Formula, Case, Theory, Remark, Result
Ga substituting for Si near the Si3N4/Al0.25Ga0.75N interfaces on both polar faces, "amorphous Si3N4 on Al0.25Ga0.75N(0001) (metal polarity), interface 1, 4.0 Å into the Si3N4, N coordination 4", TASK, one site in one model; one charge is only metastable; the glass itself may hold the carrier; its rebonding leaves an atom further out short of a bond; involves a charge at which the stack's own anions bond to each other; the same calculation in HSE06 missed its lab check, (+1/0) charge transition level above the VBM of Al0.25Ga0.75N 0.01 eV; (+1/-1) charge transition level above the VBM of Al0.25Ga0.75N 0.28 eV
interstitial H near the Al2O3/Al0.25Ga0.75N(0001) interface, "a-Al2O3 on N-face Al0.25Ga0.75N(000-1), interface 2, 4.6 Å into the a-Al2O3, 1 O neighbours for q = +1, 1 Al for q = -1", HSE06, one site in one model; a metastable level; this method missed its lab check, (0/-1) charge transition level above the VBM of Al0.25Ga0.75N 1.44 eV; distance below the Al0.25Ga0.75N CBM of the Fermi level at which charge states 0 and -1 have equal formation energy 2.27 eV; (0/-1) charge transition level above the a-Al2O3 VBM 2.11 eV; (0/-1) charge transition level below the CBM of amorphous Al2O3 3.33 eV